Calculated properties

Compound, Space group, Case, Method, Remark, Result
HfSn2O6, "P-31m, No. 162", -, MACE-MPA-0 (machine-learned potential), -, elastic constant C44 131.1 GPa; Poisson's ratio (Hill average) 0.276; longitudinal speed of sound in a polycrystal 6.389 km/s; transverse speed of sound in a polycrystal 3.554 km/s; elastic Debye temperature 508.8 K
Pd9Ni2Au, P4/mmm, -, mBEEF, -, net moment 0.40 μB/atom
NaYIn2Br6, R3, -, PBEsol, -, shear modulus (Hill average) 4.52 GPa; Young's modulus (Hill average) 12.38 GPa; elastic constant C11 26.52 GPa; elastic constant C12 19.65 GPa; elastic constant C13 12.20 GPa
Ni3ZnO7, "R-3, No. 148", "+2% equibiaxial strain in (0001), other strain components zero", PBEsol, doubtful, hole mass (harmonic mean over directions) 5.332 m_e